Calculated properties

InBTeF4 [F-43m, No. 216] / DFT (PBE) / calculated E_g: 0.00 eV
Na3Li3ZnGa2 [Cm] / RPBE (remark: doubtful: it includes the strain energy of another functional's geometry) / ΔH_f: -0.04 eV atom⁻¹
ordered GaSe0.5S0.5 [P3m1, No. 156], v_Ga× center (site 8 of 8), 48-atom host supercell / PBE+D3(BJ) / average outward breathing displacement of the defect's nearest neighbours: 0.020 Å / largest host-atom relaxation distance: 0.941 Å
Ta2ZrN3 [P-62m, No. 189], (10-10) face, thickness t = 9.2 Å / optB88-vdW (remark: doubtful: it includes the strain energy of another functional's geometry) / surface energy γ: 3.07 J m-2
C54 titanium disilicide, (100) face, thickness t = 3.6 Å / DFT-LDA / work function φ: 4.15 eV [lab value: TiSi2 (Fddd): work function 3.95 eV]
ordered Ge0.5Si4.5C [P1, No. 1], v_Si× center (site 9 of 9), 24-atom host supercell / r2SCAN meta-GGA / DOS within ~0.4 eV of E_F: 0.203 states/eV per atom
W2MoSi6 [Immm], (001) surface, 9.7 Å film / DFT-LDA / work function φ: 5.11 eV
InGaAl2N4 [P2221] / HSE06@PBE / calculated width of the largest electronic gap close to E_F: 2.989 eV / calculated energy gap between occupied and unoccupied states: 2.989 eV